DFT results

At the revPBE level, La2NiAlO6 in P4/mmm (remark: doubtful) shows a magnetic moment per atom of 0.04 Bohr magnetons per atom.